With optB86b-vdW, we obtain for IrNiTa10 in No. 2 (remark: doubtful: it includes the strain energy of another functional's geometry) an energy of mixing from Ta5Ir and Ta5Ni in the C2/m structure of -1.751 meV/atom.